First-principles data

the reaction Mo(CH2CHCH2)Cp(CO)2* + O* → Mo(CH2CCH2)Cp(CO)2* + OH* on Mo(111) | harmonic transition-state theory on r²SCAN+rVV10//rev-vdW-DF2 (remark: the same calculation in rev-vdW-DF2 missed its lab check on barriers) | log10(k_f/s⁻¹) at 200 °C, per site at unit coverages -0.5 | log10(k_f/s⁻¹) at 300 °C, per site at unit coverages 2.1 | log10(k_f/s⁻¹) at 400 °C, per site at unit coverages 3.9 | base-10 logarithm of the per-site reverse rate constant in s⁻¹ at 300 °C and unit coverages 2.7
dissociation step *CHCCHCHC → *CHCHC + *CHC on the (100) facet of Ir | harmonic transition-state theory on optB88-vdW//rev-vdW-DF2 (remark: the same calculation in rev-vdW-DF2 missed its lab check on barriers) | log10 of the forward rate constant in s⁻¹ at 200 °C -3.1 | log10 of the forward rate constant in s⁻¹ at 300 °C -0.2 | log10 of the forward rate constant in s⁻¹ at 400 °C 1.9 | base-10 logarithm of the per-site reverse rate constant in s⁻¹ at 300 °C and unit coverages 1.9